Calculated properties

DFT-PBEsol run on Co5NiSe8 (I-4m2), neutral vacant selenium site (Va_Se) (next to 4 Co), vs. pure elements, 28 atoms/cell finished: formation energy = 3.39 eV
DFT-PBEsol run on Hg3Zn4Te7 (Cm) finished: calculated gap between filled and empty levels = 0.183 eV
DFT-HSE06 run on Sn2Ge3Se4Te (Cm), neutral vacant tin site (Va_Sn) (next to 5 Se and 1 Te), supercell size: 30 atoms finished: calculated widest gap near the Fermi level = 0.369 eV, calculated gap between filled and empty levels = 0.000 eV
DFT-PBEsol run on ZrGa2Al3 (C2/c) finished: volume = 16.8 Å³/atom
r2SCAN+D3(BJ) run on scandium bromide (ScBr3) (R-3), 2D form, 2 monolayers finished: electron affinity = 4.16 eV
DFT-HSE06 run on Rb2PdH4 (P42/mnm), Sb substituting for Pd, 1 in 8 finished: lattice constant a = 5.918 Å, lattice constant c = 8.721 Å, mean distance from the doped site to its 4 nearest neighbours = 1.923 Å, change in volume per atom = 1.472 %
r2SCAN+D4 run on tribarium silicate (Ba3SiO5) (I4/mcm), cadmium incorporated on the silicon sublattice (Cd_Si), 1/4 substitution finished: substitution energy = 10.72 eV
DFT-r2SCAN run on Y6Se2S3 (P-1), neutral Se-on-Y antisite (next to 3 S and 3 Se), 33-atom cell finished: mean outward shift of the defect site's first shell of neighbours = 0.236 Å, largest shift of a host atom = 0.529 Å
DFT (LDA) run on Li2HgHF6 (C2/m), neutral lithium self-interstitial (Li_i), vs. pure elements, 30 atoms/cell (remark: doubtful: it includes the strain energy of another functional's geometry) finished: formation energy = -5.09 eV
DFT-PBEsol run on In3Al3PSb5 (P3m1), neutral P-on-Al antisite (site 2 of 3), 36-atom cell, from the pure elements finished: formation energy = 1.61 eV
DFT-r2SCAN run on CaAgGe2, (010) film, about 8 Å thick (on the ordered crystal's own axes), with Au for the outermost Ag finished: density of states within about 0.2 eV of the Fermi level = 0.434 states/eV per atom
DFT-HSE06 run on ZrCu2Zn (Fm-3m), neutral Cu vacancy, 32-atom cell, from the pure elements (remark: doubtful: it includes the strain energy of another functional's geometry) finished: formation energy = 0.95 eV
MACE-MPA-0 (machine-learned potential) run on La2BiSn3O6Br3 (Cm) finished: shear modulus (Hill average) = 25.62 GPa, Young's modulus (Hill average) = 65.12 GPa, highest zone-centre vibration of the computed cell = 481.8 cm⁻¹, energy of mixing from LaSnO2Br and BiSnO2Br in the Fmm2 structure = 0.224 meV/atom, Poisson's ratio (Hill average) = 0.271, longitudinal speed of sound in a polycrystal = 3.592 km/s
DD-r2SCANH run on Sr2TeI2 (C2/m) finished: calculated band gap = 4.50 eV
DFT-PBEsol run on Ti6CoS2 (P31m) finished: density of states within about 0.4 eV of the Fermi level = 0.754 states/eV per atom
DFT-PBEsol run on Ba3ScTa2O9 (P-3m1), neutral barium-on-tantalum antisite (Ba_Ta), supercell size: 30 atoms finished: density of states within about 0.4 eV of the Fermi level = 0.217 states/eV per atom
rSCAN run on MgGa6Al (P4/mmm) finished: formation energy = 0.04 eV/atom
HSE12s run on HfZrTa2Se8, 2D form finished: work function = 4.98 eV
DFT-r2SCAN run on Co3PdNi3 (R3), Cd substituting for Pd, 1 in 4 finished: lattice constant a = 6.679 Å, lattice constant c = 6.207 Å, mean distance from the doped site to its 12 nearest neighbours = 2.601 Å, change in volume per atom = 1.067 %
DFT-HSE06 run on gadolinium indate (GdInO3) (P63cm), fluorine incorporated on the oxygen sublattice (F_O) (site 4 of 4), 1/18 substitution (remark: doubtful: it includes the strain energy of another functional's geometry) finished: substitution energy = -0.12 eV
Stillinger-Weber (force field) run on Cd4ZnS4Te (I-4m2) finished: bulk modulus = 63 GPa
DFT-HSE06 run on (100)-oriented In4GaAs2Sb3 surface (Imm2), slab thickness = 8.9 Å finished: electron affinity = 3.77 eV
r2SCAN+SOC run on La8Si5As (I-4) finished: density of states within about 0.4 eV of the Fermi level = 0.623 states/eV per atom
DFT-HSE06 run on Ag2Sn (C2/m), silicon incorporated on the tin sublattice (Si_Sn), 1/12 substitution (remark: doubtful: it includes the strain energy of another functional's geometry) finished: substitution energy = 0.94 eV